Si2N2O (Cmc2_1, #36), (010)-plane biaxial strain: +3%, cell clamped out of plane
functional: PBE
remark: doubtful
strain energy: 25.40 meV atom⁻¹

ordered Hf0.5Zr0.5O2 (Pc, #7), +0.5% (100) biaxial strain
functional: SevenNet-l3i5 (machine-learned potential)
strain energy: 0.626 meV atom⁻¹
mean biaxial stress (tension positive): 1.714 GPa

Ba2ScNbO6 (barium scandium niobium oxide) (Pmm2, #25), -1.2% (010) biaxial strain
functional: PBEsol
strain energy: 3.931 meV atom⁻¹
mean biaxial stress (tension positive): -3.697 GPa

Ca3Ag3PAs2 (P-6, #174), -2.4% (0001) biaxial strain
functional: r²SCAN+D3(BJ)-ATM
strain energy: 10.36 meV atom⁻¹
mean biaxial stress (tension positive): -3.494 GPa

GeBi2Te4, 2D form, both in-plane lattice constants changed by +0.8%
functional: MACE-MPA-0 (machine-learned potential)
strain energy: 0.816 meV atom⁻¹
mean in-plane 2D stress (positive = tensile): 0.687 N/m

L12 Ni3Mn (Pm-3m), +1% biaxial strain in the (111) plane, other dimensions held
functional: MACE-MPA-0 (machine-learned potential)
strain energy: 3.212 meV atom⁻¹
mean biaxial stress (tension positive): 4.375 GPa

GaAl5P3As3 (P3m1, #156), -1% (0001) biaxial strain
functional: PET-OMat-S (machine-learned potential)
strain energy: 2.319 meV atom⁻¹
mean biaxial stress (tension positive): -1.702 GPa

rutile MgF2 (P42/mnm), +3% biaxial strain in the (001) plane, other dimensions held
functional: PET-MAD-S 1.6 (machine-learned potential)
strain energy: 13.26 meV atom⁻¹
mean biaxial stress (tension positive): 5.979 GPa